Simulation summary

## beryllium cadmium tin arsenide (BeCdSn2As4) (I-42m)
r²SCAN+rVV10 results
magnetic moment: 0.00 Bohr magnetons per atom

## Co2 Ge1 Te5 (P2/m)
r²SCAN+rVV10 results
magnetic moment: 0.00 Bohr magnetons per atom

## W2SiO6 (Pnma)
DFT-r2SCAN results
magnetic moment: 0.00 Bohr magnetons per atom

## Mn2 Se1 Te2 (P-3m1)
r²SCAN+rVV10 results
magnetic moment: 0.63 Bohr magnetons per atom

## SrCuZnF7 (Imma)
DFT-r2SCAN results
magnetic moment: 0.00 Bohr magnetons per atom

## Ir-Cu compound Ir3Cu5 (P6_3/mmc)
DFT-r2SCAN results
magnetic moment: 0.00 Bohr magnetons per atom

## Zr-Mo-Ga compound ZrMoGa3 (C2)
DFT-PBEsol results
magnetic moment: 0.00 Bohr magnetons per atom

## Fe-Co-Ni compound Fe3Co2Ni (P4/mmm)
DFT-r2SCAN results
magnetic moment: 2.24 Bohr magnetons per atom